DFT results

## amorphous InGaZnO4 (cooled at 3 K/ps), O atom (of a hydroxyl; neighbours Zn at 2.13 Å (which has 4 O), In at 2.20 Å (6 O), In at 2.20 Å (5 O); H at 0.980 Å; 0.98 Å from the defect) at an O vacancy holding two H (charge +2; as one H on metal and a hydroxyl; the missing O was bonded to 2 In and 1 Ga; nearest metals Ga at 1.9 Å, In at 2.0 Å, In at 2.3 Å, Ga at 3.3 Å and Zn at 3.6 Å)
HSE06 ΔSCF on r2SCAN geometries results
remark: a learned potential made the glass; without the cell's charged background, about 0.2 eV higher per unit of positive charge
O 1s BE shift vs. mean O BE of the defect-free film: 1.97 eV